Calculated properties

According to PBE+D3(BJ), a sheet of NbSe2 (P63/mmc) (1 layer) has a heat of formation of -0.7 eV per atom.